Computed values

According to r2SCAN meta-GGA, CuAu2 (space group #139) has an elastic constant (C11) of 197 GPa, an elastic constant (C12) of 133 GPa, an elastic constant (C13) of 143 GPa, an elastic constant (C33) of 159 GPa, an elastic constant (C44) of 38.8 GPa and an elastic constant (C66) of 26.3 GPa.

At the r2SCAN meta-GGA level, Zr2Cu2In (space group #136) shows an elastic constant (C11) of 193 GPa, an elastic constant (C12) of 86.1 GPa, an elastic constant (C13) of 90.2 GPa, an elastic constant (C33) of 191 GPa, an elastic constant (C44) of 76.0 GPa and an elastic constant (C66) of 72.9 GPa.

At the r2SCAN meta-GGA level, LiInNb3Cl9 (space group P-1) shows an elastic constant (C45) of 3.5 GPa, an elastic constant (C46) of -1.5 GPa and an elastic constant (C56) of 0.0 GPa.

According to r2SCAN meta-GGA, SrAg2ZrF8 (space group Pmmm) has an elastic constant (C11) of 135 GPa, an elastic constant (C12) of 51.1 GPa, an elastic constant (C13) of 56.1 GPa, an elastic constant (C22) of 103 GPa, an elastic constant (C23) of 46.6 GPa and an elastic constant (C33) of 116 GPa.

According to r²SCAN+rVV10, LaSbAs2 (space group #8) has an elastic constant (C46) of -4.6 GPa.

At the r2SCAN meta-GGA level, triclinic CaSi2O5 shows an elastic constant (C11) of 175 GPa, an elastic constant (C12) of 72.3 GPa, an elastic constant (C13) of 68.1 GPa, an elastic constant (C22) of 327 GPa, an elastic constant (C23) of 143 GPa and an elastic constant (C33) of 303 GPa.

At the r2SCAN meta-GGA level, MgGa2O4 (space group #8) shows an elastic constant (C11) of 329 GPa, an elastic constant (C12) of 127 GPa, an elastic constant (C13) of 108 GPa, an elastic constant (C22) of 346 GPa, an elastic constant (C23) of 109 GPa and an elastic constant (C33) of 358 GPa.

According to r2SCAN meta-GGA, Y4Ru3Ag (space group P4/mmm) has an elastic constant (C11) of 187 GPa, an elastic constant (C12) of 50.1 GPa, an elastic constant (C13) of 70.5 GPa, an elastic constant (C33) of 137 GPa, an elastic constant (C44) of 36.4 GPa and an elastic constant (C66) of 35.9 GPa.

At the r²SCAN+rVV10 level, Ba4SeS3 (space group Cmmm) shows an elastic constant (C11) of 77.3 GPa, an elastic constant (C12) of 16.0 GPa, an elastic constant (C13) of 41.5 GPa, an elastic constant (C22) of 103 GPa, an elastic constant (C23) of 16.2 GPa and an elastic constant (C33) of 77.3 GPa.

According to r2SCAN meta-GGA, Nb3Mn (space group #63) has an elastic constant (C44) of 43.0 GPa, an elastic constant (C55) of 49.4 GPa and an elastic constant (C66) of 66.9 GPa.

At the r2SCAN meta-GGA level, layered perovskite La2Ti2O7 (space group #4) shows an elastic constant (C44) of 40.0 GPa, an elastic constant (C55) of 79.2 GPa, an elastic constant (C66) of 121 GPa, an elastic constant (C15) of 1.4 GPa, an elastic constant (C25) of -0.1 GPa and an elastic constant (C35) of 0.5 GPa.

At the r2SCAN meta-GGA level, Sr6MgRu2O12 (space group #12) shows an elastic constant (C11) of 212 GPa, an elastic constant (C12) of 79.7 GPa, an elastic constant (C13) of 74.6 GPa, an elastic constant (C22) of 212 GPa, an elastic constant (C23) of 77.5 GPa and an elastic constant (C33) of 230 GPa.

At the r2SCAN meta-GGA level, YMg6Zn2 (space group #123) (remark: elastically unstable) shows an elastic constant (C11) of 37.6 GPa, an elastic constant (C12) of 62.4 GPa, an elastic constant (C13) of 45.1 GPa, an elastic constant (C33) of 59.6 GPa, an elastic constant (C44) of 35.1 GPa and an elastic constant (C66) of 46.2 GPa.

According to r²SCAN+rVV10, Ba3Cu2Sb4 (space group #12) has an elastic constant (C46) of 2.0 GPa.

At the r2SCAN meta-GGA level, orthorhombic FeSi2 shows an elastic constant (C11) of 369 GPa, an elastic constant (C12) of 98.4 GPa, an elastic constant (C13) of 77.4 GPa, an elastic constant (C22) of 418 GPa, an elastic constant (C23) of 117 GPa and an elastic constant (C33) of 411 GPa.

According to r2SCAN meta-GGA, ScCo2SiC (space group Cmcm) has an elastic constant (C11) of 290 GPa, an elastic constant (C12) of 155 GPa, an elastic constant (C13) of 121 GPa, an elastic constant (C22) of 345 GPa, an elastic constant (C23) of 102 GPa and an elastic constant (C33) of 376 GPa.

According to r2SCAN meta-GGA, α-Gd2Mo3O12 has an elastic constant (C46) of 1.1 GPa.

At the r2SCAN meta-GGA level, Dy2Cr2C3 (space group #12) shows an elastic constant (C11) of 257 GPa, an elastic constant (C12) of 96.2 GPa, an elastic constant (C13) of 105 GPa, an elastic constant (C22) of 258 GPa, an elastic constant (C23) of 106 GPa and an elastic constant (C33) of 290 GPa.

According to r²SCAN+rVV10, HgZnTe2 (space group Pmn21) has an elastic constant (C11) of 70.6 GPa, an elastic constant (C12) of 38.9 GPa, an elastic constant (C13) of 27.8 GPa, an elastic constant (C22) of 73.7 GPa, an elastic constant (C23) of 27.8 GPa and an elastic constant (C33) of 85.8 GPa.

At the r2SCAN meta-GGA level, Eu2Zn2As3 (space group #12) shows an elastic constant (C11) of 111 GPa, an elastic constant (C12) of 24.3 GPa, an elastic constant (C13) of 34.2 GPa, an elastic constant (C22) of 116 GPa, an elastic constant (C23) of 48.1 GPa and an elastic constant (C33) of 89.9 GPa.

According to r2SCAN meta-GGA, Y5RhS4 (space group I4/mmm) has an elastic constant (C11) of 151 GPa, an elastic constant (C12) of 93.4 GPa, an elastic constant (C13) of 42.9 GPa, an elastic constant (C33) of 167 GPa, an elastic constant (C44) of 38.7 GPa and an elastic constant (C66) of 90.7 GPa.

At the r2SCAN meta-GGA level, Ti3CO (space group C2/c) shows an elastic constant (C11) of 334 GPa, an elastic constant (C12) of 127 GPa, an elastic constant (C13) of 110 GPa, an elastic constant (C22) of 332 GPa, an elastic constant (C23) of 114 GPa and an elastic constant (C33) of 319 GPa.

At the r²SCAN+rVV10 level, Ag2GaAlSe4 (space group #82) shows an elastic constant (C16) of 0.8 GPa.

At the r2SCAN meta-GGA level, Y6Rh2In (space group #71) shows an elastic constant (C11) of 109 GPa, an elastic constant (C12) of 40.5 GPa, an elastic constant (C13) of 47.1 GPa, an elastic constant (C22) of 96.5 GPa, an elastic constant (C23) of 46.0 GPa and an elastic constant (C33) of 118 GPa.